First-principles data

crystal; case; theory; remark; minimum hopping barrier among orientations at ε_biaxial = -2% in the (001) plane [eV]; diffusion barrier for the most favourable orientation under uniaxial [110] loading, strain -1% [eV]
c-BN; Br interstitial migration, path: the lowest for long-range travel, charge -1; DFT-r2SCAN; "a rival form or path lies close; it may have changed its form; not checked against measurements"; 4.505; 4.287